Calculated properties

transition-state theory on rev-vdW-DF2//r²SCAN+rVV10 gives the reaction [C11H19O2]* + RuO4 → [C11H19O2]O2RuO2* at a full inhibitor layer of 2,2,6,6-tetramethyl-3,5-heptanedione (enol) (bound by Hthd + OH* → C11H19O2* + H2O; 1.4 per nm²), less one molecule per cell, on amorphous SiO2 surface bearing 4.1 OH groups per nm² (10 Pa gas pressure, 1.45 nm² cell) (remark: not checked against measurements; an unconfirmed saddle; one patch of a glass that a learned potential made; the slab has a lower form; with estimated vibrations) an Arrhenius activation energy referenced to the adsorbed state at 250 °C of 0.28 eV, a log10 of the first-order rate constant for reaction of the adsorbed species, in s⁻¹, at 250 °C of 9.0 and a log10 of the forward rate per site in s⁻¹ at 250 °C, ignoring the reverse reaction of 0.5.